compound  space group  system  theory  result  measured
InAl2N3  Cmc21  -  HSE06 hybrid DFT  computed least direct gap 3.51 eV; computed band gap with spin-orbit coupling 3.50 eV  -
α-aluminum(III) oxide  R-3c, #167  spin-restricted  r2SCAN meta-GGA  computed least direct gap 7.13 eV  Al2O3 (α, R-3c): band gap = 8.7 eV (single crystal)
monoclinic tristrontium tungstate (Sr3WO6)  P21/c, #14  -  HSE06 hybrid DFT  computed least direct gap 4.74 eV; computed band gap with spin-orbit coupling 4.50 eV  -
tetragonal thallium indium telluride  I4/mcm, #140  -  HSE06 hybrid DFT  computed least direct gap 1.21 eV; computed band gap with spin-orbit coupling 0.98 eV  band gap = 0.86 eV (indirect)
orthorhombic calcium titanium trioxide  -  -  HSE06 hybrid DFT  computed least direct gap 3.92 eV  smallest direct gap = 3.5 eV (orthorhombic perovskite, Gamma-Gamma, approximate)
cubic Pb2Y2O7  Fd-3m, #227  -  HSE06 hybrid DFT  computed least direct gap 2.32 eV; computed band gap with spin-orbit coupling 2.27 eV  -
orthorhombic strontium trisulfide (SrS3)  Pmma, #51  -  HSE06 hybrid DFT  computed least direct gap 1.24 eV; computed band gap with spin-orbit coupling 1.24 eV  -
monoclinic MgZr4O9  C2/m, #12  -  HSE06 hybrid DFT  computed least direct gap 5.37 eV; computed band gap with spin-orbit coupling 5.31 eV  -
trigonal zinc titanium nitride (ZnTiN2)  P3m1, #156  -  HSE06 hybrid DFT  computed least direct gap 2.49 eV  -
cubic GeSi7  P-43m, #215  -  HSE06 hybrid DFT  computed least direct gap 0.96 eV; computed band gap with spin-orbit coupling 0.93 eV  -
rhombohedral CaCd(CO3)2  R-3, #148  -  HSE06 hybrid DFT  computed least direct gap 6.35 eV  -
tetragonal Zn2SnS4  I-42m, #121  -  HSE06 hybrid DFT  computed least direct gap 2.82 eV; computed band gap with spin-orbit coupling 2.81 eV  -
orthorhombic magnesium chromate(VI) (MgCrO4)  Cmcm, #63  -  HSE06 hybrid DFT  computed least direct gap 3.87 eV  -
tetragonal BaCdSbF  P4/nmm, #129  -  HSE06 hybrid DFT  computed least direct gap 0.87 eV; computed band gap with spin-orbit coupling 0.64 eV  -
Y4Al6O15  C2/c  -  r2SCAN meta-GGA  computed least direct gap 4.83 eV  -
CaGa4O7  C2/c  -  HSE06 hybrid DFT  computed least direct gap 4.48 eV; computed band gap with spin-orbit coupling 4.48 eV  -